First-principles data

We ran LAK on rhombohedral intermetallic Fe<sub>2</sub>ZnSn<sub>4</sub> (R-3m, no. 166) (remark: not the ground state; doubtful: it includes the strain energy of another functional's geometry) and found that its E<sub>form</sub> is 0.34 eV/atom.

When trigonal W<sub>3</sub>NbSe<sub>5</sub>Te<sub>3</sub> (P3m1, no. 156) is calculated with HSE06+D3(BJ) (remark: doubtful: it includes the strain energy of another functional's geometry), the E<sub>form</sub> is -0.47 eV/atom.

When tetragonal InPbTe<sub>2</sub> (indium lead telluride) (P4/mmm, no. 123) is calculated with mBEEF, the E<sub>form</sub> is -0.33 eV/atom.

When tetragonal Co<sub>4</sub>RhRuSc<sub>2</sub>C<sub>2</sub> (I4/mmm, no. 139) is calculated with PET-OMat-S (machine-learned potential), the E<sub>form</sub> is -0.35 eV/atom.

When orthorhombic TaNb<sub>2</sub>Si<sub>6</sub> (tantalum niobium silicide) (I2<sub>1</sub>2<sub>1</sub>2<sub>1</sub>, no. 24) (I212121 chemical order, 33% hetero-pairs) is calculated with PET-MAD-S 1.6 (machine-learned potential), the E<sub>form</sub> is -0.51 eV/atom.

We ran MACE-MPA-0 (machine-learned potential) on orthorhombic ordered Hf<sub>2.5</sub>Zr<sub>0.5</sub>GaO (Amm2, no. 38) and found that its E<sub>form</sub> is -1.35 eV/atom.

We ran WC on tetragonal AgCu<sub>2</sub>Cl<sub>4</sub> (silver copper chloride) (P-42m, no. 111) (remark: doubtful: it includes the strain energy of another functional's geometry) and found that its E<sub>form</sub> is -0.49 eV/atom.

We ran HSE06 hybrid DFT on cubic K<sub>2</sub>NaUF<sub>6</sub> (potassium sodium uranium fluoride) (Fm-3m, no. 225) (remark: doubtful: it includes the strain energy of another functional's geometry) and found that its E<sub>form</sub> is -3.09 eV/atom.

We ran r2SCAN meta-GGA on CdZn2HgSe4 (I-4) and found that its E<sub>form</sub> is -0.67 eV/atom.

When Fe3Mn2Pt4Cu3 (P2/m) is calculated with DFT (PBEsol), the E<sub>form</sub> is -0.07 eV/atom.

When RbNa2P (Pmmn) is calculated with r2SCAN meta-GGA, the E<sub>form</sub> is -0.41 eV/atom.

We ran r2SCAN+D4 on triclinic Sb<sub>4</sub>O<sub>2</sub>S<sub>2</sub>TeSe (P-1, no. 2) (P-1 chemical order, 100% hetero-pairs) (remark: doubtful: it includes the strain energy of another functional's geometry) and found that its E<sub>form</sub> is -0.67 eV/atom.